WPd3 (space group No. 139) (at 10 GPa) was studied in HSE06, where its density of states within about 0.2 eV of the Fermi level equals 0.472 states/eV per atom and its mean Fermi velocity equals 5.456 10⁵ m/s. Within r2SCAN, Ca2Zn2GeSn (space group No. 187) (on the lattice of Sr2Zn2GeSn) is found to have a density of states within about 0.2 eV of the Fermi level of 0.272 states/eV per atom. Within r2SCAN+rVV10, PtCu3Ag2 (space group No. 164) is found to have a density of states within about 0.2 eV of the Fermi level of 0.315 states/eV per atom. Within HSE06, PtPd3Ge2Si2 (space group No. 38) (on the lattice of PtNi3Ge2Si2) is found to have a density of states within about 0.2 eV of the Fermi level of 0.154 states/eV per atom. Within LDA (VWN), ZrTaNb2 (space group No. 225) is found to have a density of states within about 0.2 eV of the Fermi level of 1.768 states/eV per atom and a mean Fermi velocity of 4.333 10⁵ m/s. RbSrMg4 (space group No. 216) was studied in LDA (remark: doubtful), where its density of states within about 0.2 eV of the Fermi level equals 0.803 states/eV per atom. MoGeO2 (space group No. 12) (-3% biaxial strain in the (010) plane) was studied in r2SCAN, where its density of states within about 0.2 eV of the Fermi level equals 0.332 states/eV per atom, its mean Fermi velocity equals 6.388 10⁵ m/s, its energy relative to the unstrained cell equals 22.98 meV/atom and its mean in-plane stress, positive in tension equals -11.96 GPa. Within r2SCAN, rhombohedral LaFeO3 (space group R-3c) (+2.4% biaxial strain in the (0001) plane) (remark: doubtful: the average over energy may be far from the value at the Fermi level itself, and can even change the other way) is found to have a density of states within about 0.2 eV of the Fermi level of 0.103 states/eV per atom and a spin polarisation near the Fermi level of -6.40 %. Within r2SCAN-L, Pd (+0.8% uniaxial strain along [111]) is found to have a density of states within about 0.2 eV of the Fermi level of 2.310 states/eV per atom, a mean Fermi velocity of 2.733 10⁵ m/s, a Drude plasma energy (mean over directions) of 6.987 eV, a Drude plasma energy (in the basal plane) of 7.048 eV, a Drude plasma energy (along c) of 6.863 eV and a resistivity times mean free path, ρλ (mean over directions) of 4.559 10⁻¹⁶ Ω m². Measurements on unstrained Pd (Fm-3m) find a plasma energy of 6.5 eV (crystalline, Drude fit) and a plasma energy of 5.67 eV (from infrared Drude fit, optical). TiF (space group No. 166) (at 3 GPa) was studied in rVV10, where its density of states within about 0.2 eV of the Fermi level equals 0.350 states/eV per atom and its mean Fermi velocity equals 1.552 10⁵ m/s. Ca2RuN2 (space group No. 139) was studied in r2SCAN+rVV10, where its density of states within about 0.2 eV of the Fermi level equals 0.451 states/eV per atom. SnSi3 (space group Pmma) (-3% uniaxial strain along [001], other dimensions held) was studied in optB86b-vdW, where its density of states within about 0.2 eV of the Fermi level equals 0.114 states/eV per atom. LaPdGa2Si (space group No. 107) was studied in r2SCAN, where its density of states within about 0.2 eV of the Fermi level equals 0.309 states/eV per atom, its Drude plasma energy (mean over directions) equals 4.158 eV, its Drude plasma energy (in the basal plane) equals 4.196 eV, its Drude plasma energy (along c) equals 4.079 eV, its resistivity times mean free path, ρλ (mean over directions) equals 19.89 10⁻¹⁶ Ω m² and its resistivity times mean free path, ρλ (in the basal plane) equals 19.70 10⁻¹⁶ Ω m². InSi5 (space group No. 123) (on the lattice of InAl5) was studied in BEEF-vdW, where its density of states within about 0.2 eV of the Fermi level equals 0.473 states/eV per atom. MgMn4Sn (space group No. 216) was studied in r2SCAN, where its density of states within about 0.2 eV of the Fermi level equals 1.169 states/eV per atom. PdSn2 (space group No. 225) (+3% uniaxial strain along [001], other dimensions held) was studied in MS0, where its density of states within about 0.2 eV of the Fermi level equals 0.362 states/eV per atom, its mean Fermi velocity equals 9.785 10⁵ m/s, its energy relative to the unstrained cell equals 8.141 meV/atom and its uniaxial stress, positive in tension equals 3.686 GPa.